Computed values

* Au3Cu (P4/mmm, #123), (110) surface, 6.1 Å slab: PBEsol specific surface energy 1.31 J/m^2
* ordered In0.5Ga0.5N (Cm, #8), (010) surface, 8.4 Å slab: r2SCAN+D3(BJ) (remark: doubtful: it includes the strain energy of another functional's geometry) specific surface energy 1.79 J/m^2
* YLuSe2F2 (R-3m, #166), (11-20) surface, 6.1 Å slab: PBE specific surface energy 0.72 J/m^2
* AlNO4 (P21, #4), (001) surface, 7.9 Å slab: PBE+D3 specific surface energy -1.07 J/m^2
* Mg3SSe2 (P-3m1), (10-10) surface, 9.8 Å film: r2SCAN specific surface energy 1.11 J/m^2
* cubic strontium fluoride (Fm-3m, #225), (311) surface, 10.4 Å slab: r2SCAN (remark: doubtful: it includes the strain energy of another functional's geometry) specific surface energy 1.04 J/m^2 [experiment: SrF2 (fluorite, Fm-3m): surface energy = 0.42 J/m² (controlled cleavage)]
* NiPt (R-3m), (10-10) surface, 6.3 Å film: MEAM (force field) specific surface energy 1.84 J/m^2
* ordered Ta0.25Nb0.75O2 (Cmmm, #65), (010) surface, 7.0 Å slab: LDA (remark: doubtful: it includes the strain energy of another functional's geometry) specific surface energy 1.30 J/m^2
* bronze-phase titanium dioxide, (110) surface, 10.6 Å slab: r2SCAN specific surface energy 0.78 J/m^2 [experiment: TiO2 (rutile, P42/mnm): mean surface energy = 2.2 J/m² (calorimetry)]
* NbMoB4 (P6/mmm), (11-20) surface, 6.2 Å film: SevenNet-l3i5 (machine-learned potential) specific surface energy 1.65 J/m^2
* ordered Zr0.5Ti0.5O2 (I41/a, #88), (001) surface, 7.8 Å slab: SevenNet-0 (machine-learned potential) specific surface energy 0.77 J/m^2
* Cu3Au-type MnPt3, (111) surface, 4.5 Å slab: r2SCAN (remark: doubtful: it includes the strain energy of another functional's geometry) specific surface energy 1.78 J/m^2
* NaLiSb2Se4 (Cm, #8), (010) surface, 14.3 Å slab: SCAN (remark: doubtful: it includes the strain energy of another functional's geometry) specific surface energy 0.21 J/m^2
* 2H-zinc sulfide, (10-10) surface, 10.0 Å slab: WC (remark: doubtful: it includes the strain energy of another functional's geometry) specific surface energy 0.54 J/m^2
* K2NiF4-type barium orthostannate, (001) surface, 6.6 Å slab: LDA specific surface energy 0.64 J/m^2
* hcp Ru (P63/mmc), (0001) surface, 8.5 Å film: PET-MAD-S 1.6 (machine-learned potential) specific surface energy 2.75 J/m^2
* ordered W0.5Mo0.5Si2 (C2/m, #12), (100) surface, 15.7 Å slab: PBE (remark: doubtful: it includes the strain energy of another functional's geometry) specific surface energy 2.43 J/m^2
* CdHgSSe (P3m1), (11-20) surface, 8.6 Å film: PBEsol (remark: doubtful: it includes the strain energy of another functional's geometry) specific surface energy 0.24 J/m^2
* TiTaNb2C4 (P4mm, #99), (110) surface, 11.1 Å slab: LDA (remark: doubtful: it includes the strain energy of another functional's geometry) specific surface energy 2.03 J/m^2
* ordered Sc0.5Al0.5N (Pmmn, #59), (010) surface, 4.4 Å slab: PBE (remark: doubtful: it includes the strain energy of another functional's geometry) specific surface energy 0.93 J/m^2
* Pb3Sn2S2Se3 (R-3m, #166), (11-20) surface, 6.4 Å slab: SevenNet-0 (machine-learned potential) specific surface energy 0.32 J/m^2
* InGaSbAs (R3m), (11-20) surface, 8.6 Å film: PBEsol specific surface energy 0.54 J/m^2
* InAlNSb (R3m, #160), (11-20) surface, 3.8 Å slab: LDA specific surface energy 0.38 J/m^2
* Ti3Te4 (C2/m, #12), (001) surface, 6.2 Å slab: PET-OMat-S (machine-learned potential) specific surface energy 0.61 J/m^2
* PtAu (R-3m, #166), (10-10) surface, 6.6 Å slab: PBE specific surface energy 1.22 J/m^2
* wurtzite zinc selenide (P63mc, #186), (10-10) surface, 10.5 Å slab: PBEsol (remark: doubtful: it includes the strain energy of another functional's geometry) specific surface energy 0.36 J/m^2 [experiment: ZnSe (F-43m): surface energy = 0.6 J/m² ((110) face, fracture energy, fracture experiments)]
* B2NP (R3m, #160), (11-20) surface, 10.1 Å slab: r2SCAN specific surface energy 0.44 J/m^2
* hcp hafnium, (11-20) surface, 9.6 Å slab: PBE specific surface energy 1.84 J/m^2
* cubic K2PtBr6 (Fm-3m), (111) surface, 18.3 Å film: PBE specific surface energy 0.05 J/m^2
* GaAlB2N4 (P3m1), (11-20) surface, 4.3 Å film: RPBE (remark: doubtful: it includes the strain energy of another functional's geometry) specific surface energy 0.82 J/m^2
* WC-type molybdenum phosphide, (11-20) surface, 14.6 Å slab: PBEsol (remark: doubtful: it includes the strain energy of another functional's geometry) specific surface energy 2.70 J/m^2
* FeB-type hafnium monosilicide (Pnma, #62), (100) surface, 13.7 Å slab: SevenNet-l3i5 (machine-learned potential) specific surface energy 2.25 J/m^2